First-principles data

Within r²SCAN+rVV10, Mg5TaZr3 (Imm2) (remark: doubtful: it includes the strain energy of another functional's geometry) is found to have a ΔE_mix vs. I4/mmm Mg5Zr4 and I4/mmm Mg5Ta4 of 17.93 meV per atom.